DFT results

MgZn2As2P4 [P-42m] / GGA-PBEsol (remark: doubtful: it includes the strain energy of another functional's geometry) / mixing energy relative to Mg3As2P4 and Zn3As2P4 in the P-43m structure 0.610 meV atom⁻¹